DFT results

We ran HSE06-D3(BJ)//r²SCAN+rVV10 on the reaction O-SiMe2(OMe)* + O3 → O-SiMe(OMe)(OOOMe)* (oxidant's insertion; following O-H* + SiMe2(OMe)2 → O-SiMe2(OMe)* + MeOH; the grafted Si is bonded to one O of the surface) on α-cristobalite SiO2(101) with 4.9 single Si-OH groups per nm² (1.63 nm² surface cell) (remark: not checked against measurements; a lower path may exist; one determinant describes ozone poorly) and found that its E_a (relative to the adsorbed state) is 1.28 eV, its TS energy vs. separated reactants is 1.05 eV, its reverse activation energy is 4.04 eV and its effective energy barrier (largest climb from any state to any later state on the path) is 1.28 eV.
We ran HSE06-D3(BJ)//r²SCAN+rVV10 on the reaction SiH3CH3(g) → SiH3* + CH3* (dissociative adsorption; the two halves go to neighbouring atoms of two dimers in one row) at whichever two nearby dimer atoms give the lowest path (bare Ge and bare Ge) on bare Ge(001)-2×1 surface (2.56 nm² surface cell) (remark: r2SCAN+rVV10 missed its lab check on barriers; a lower path may exist) and found that its E_a (relative to the adsorbed state) is 1.41 eV, its TS energy vs. separated reactants is 0.78 eV, its reverse activation energy is 2.06 eV and its effective energy barrier (largest climb from any state to any later state on the path) is 1.41 eV.
When the etch step F(g) → F (on the site's own Si), with the surface's Si-Si parted (the first reaction of F• near the Si-Si dimer bond of (*Si)2(*SiF)SiF; biaxially strained by -2%) on Si(100)-(2×1), with one F on each dimer atom (1.14 nm² cell) is calculated with RPBE//r²SCAN+rVV10 (remark: r2SCAN+rVV10 missed its lab check on barriers; a barrierless path may exist; another bond may react more easily; semilocal DFT tends to lower or remove radicals' barriers; the etchant has already bound at the start; the saddle may be that of another motion), the activation energy E_a referenced to the path's starting point is 0.35 eV and the E_TS (relative to separated reactants) is -2.77 eV.